DFT results

DFT-r2SCAN run on weberite-type Ag2MgInF7 finished: electron DOS mass m_de = 0.52 mₑ, conduction band effective density of states N_c at 300 K = 9.5e+18 per cm³, E_CB2 − E_CB1 = 3.39 eV, m_h = 39 mₑ, m_h* (DOS) = 23 mₑ, N_V (300 K) = 2.8e+21 per cm³
DFT-r2SCAN run on Rh3In2Ga (Cmmm, No. 65) finished: Ga 4s PDOS per atom integrated over occupied states = 1.0, occupied Ga 4s band center relative to the Fermi level = -7.68 eV, Ga 4p PDOS per atom integrated over occupied states = 2.0, occupied Ga 4p band center relative to the Fermi level = -4.28 eV
r2SCAN + SOC run on Fe2Pd9Sb (P4/mmm, No. 123) finished: anisotropy constant K = -0.33 MJ/m³, magnetic anisotropy energy (MAE) = -0.19 meV per magnetic atom
DFT-r2SCAN run on TiNiZn2 (F-43m, No. 216) finished: wavelength at the reflectance minimum = 550 nm, reflectance at the dip = 45 %
DFT-r2SCAN run on HfCo2Ir (P4/mmm, No. 123) finished: avg. Bader vol. (Hf) = 11.7 Å3, avg. Bader vol. (Co) = 12.4 Å3, avg. Bader vol. (Ir) = 19.6 Å3
DFT-r2SCAN run on C15b ZrCu5 finished: real relative permittivity (n² − k²) at 633 nm = -4.0, imaginary part of the dielectric function at 633 nm = 26
DFT-r2SCAN run on Zr5FeBi2 (Pbam, No. 55) finished: N(E_F) including spin-orbit coupling = 0.60 per eV per atom
DFT-r2SCAN run on Sr2Pt4BiSb3 (P-4m2) finished: volume-normalized absorption cross section of a small nanosphere in water (400–700 nm) = 24 μm²/μm³, volume-normalized absorption cross section of a small nanosphere in water (700–1350 nm) = 6.8 μm²/μm³
DFT-r2SCAN run on Cs2Mo3O9(TeO3) (P63, No. 173) finished: K/G = 2.06, longitudinal speed of sound = 3.99 km/s, shear wave velocity = 2.17 km/s, average sound velocity = 2.42 km/s, Debye temp. = 284 K, minimum lattice contribution to the thermal conductivity = 0.72 W/m·K
r2SCAN+rVV10 shifted to the HSE06 gap run on C11H13NO4 (P-1, No. 2) finished: photon energy at which the direct absorption coefficient reaches 1 μm⁻¹ = 4.05 eV, theoretical absorption onset relative to the band gap = 0.16 eV, photon energy at which the direct absorption coefficient reaches 10 μm⁻¹ = 4.15 eV, absorption coefficient at 589 nm from direct transitions = 0.00 per μm, limiting efficiency of a 0.5-micrometre-thick solar cell based on the direct absorption spectrum = 0.0 %
r2SCAN shifted to the HSE06 gap run on Cs2B12H12 (cesium closo-dodecaborate) (Fm-3, No. 202) finished: refractive index in the long-wavelength limit = 1.66, electronic dielectric constant = 2.76, real refractive index (589 nm) = 1.69, constringence = 41, photon energy at which the direct absorption coefficient reaches 1 μm⁻¹ = 7.00 eV, theoretical absorption onset relative to the band gap = 0.54 eV
DFT-r2SCAN run on BaCaAu3 (Cmcm, No. 63) finished: bulk modulus = 52 GPa